Simulation summary

crystal	symmetry	system	method	remark	result
Fe3Ni3C2	C2	-4.5% uniaxial strain along [001], other dimensions held	DFT (PBEsol)	-	calculated band gap 0.0 eV
ordered CuGa0.5Al0.5O2	P-3m1	biaxially strained by +2% in the (0001) plane	HSEsol	-	calculated smallest direct gap 3.939 eV
Al3NAs2	Imm2	-	SevenNet-0 (machine-learned potential)	-	volume 18 Å³ per atom
MnCu3	Cmmm	under uniaxial strain of +0.75% in the [010] direction	DFT (PBE)	not the ground state	net moment 0.9 μB per atom
high quartz (silicon dioxide)	-	under uniaxial strain of +1% in the [0001] direction	DFT (r2SCAN)	-	energy relative to the unstrained cell 0.433 meV/atom; uniaxial stress, positive in tension 1.079 GPa
In2Ga3AlN6	P3m1	-	DFT (PBE)	-	volume 13 Å³ per atom
CdHgTe2	P3m1	-2% biaxial strain in the (0001) plane	DFT (LDA)	-	energy relative to the unstrained cell 6.813 meV/atom; mean in-plane stress, positive in tension -1.646 GPa
ordered Ga0.875Al0.125N	Cm	-	DFT (LDA)	doubtful: it includes the strain energy of another functional's geometry	energy of formation -0.9 eV per atom